DFT results

Crystal	Case	Functional	Remark	Result
amorphous Ta2O5 with 4.7 OH per nm²	surface O atom (bonded to H and 2 Ta; 1.8 Å below the surface's top heavy atom; one of 2 alike)	r²SCAN+rVV10	one small patch, and a learned potential made the glass; the surface is metastable, as it has a lower form	bond length O-H 0.97 Å; shortest bond length O-Ta 2.09 Å; longest bond length O-Ta 2.17 Å
clean Cu(111) surface	surface Cu atom (bonded to 9 Cu, and to O of the adsorbate; 0.1 Å above the adsorbate-free surface's top heavy atom; one of 5 alike) beside reacted Ge(OMe)4 (split into C3H9GeO3 (on Cu) and CH3O (on Cu)), coverage = 1.14/nm2	r²SCAN ΔSCF on r²SCAN+rVV10 geometries	its lab check passed, but had no case like this; other products may be lower	core-level Cu 2p3/2 binding energy (from the Fermi level, calibrated to one measured line) 932.45 eV; core-level Cu 2p3/2 binding-energy shift (relative to the substrate's own line) -0.35 eV; initial-state part of the Cu 2p3/2 shift (relative to the substrate's own line) -0.38 eV; final-state (screening) part of the Cu 2p3/2 shift (relative to the substrate's own line) 0.03 eV
additional H atom in a-Ru50Ta50	averaged over structural models, half occupation of the deepest site at equilibrium with ideal-gas H2	PBEsol on rescaled r²SCAN geometries	the same calculation in r2SCAN missed its lab check on diffusion barriers; a learned potential made the glass	log10 of the gas pressure in bar (25 °C) -7.2; log10 of the gas pressure in bar (100 °C) -4.4; log10 of the gas pressure in bar (400 °C) 0.8
Ag_6/α-cristobalite SiO2(101), F coverage 4.9 per nm²	lowest-energy structure lying parallel to the surface	r²SCAN+rVV10	-	shortest Ag-Ag distance within the cluster 2.64 Å; shortest distance to a surface F atom 2.73 Å; net Bader charge on the cluster 0.16 e; net Hirshfeld spin moment on the cluster 0.0 μB; adhesion energy against the free cluster frozen in this shape (positive if bound) 0.83 eV